Simulation summary

r2SCAN gives cubic CaH$_{2}$ (calcium hydride) in Fm$\bar{3}$m (initial space group Pa-3) an energy difference ΔE vs. the rutile-type polymorph of -97.50 meV atom⁻¹.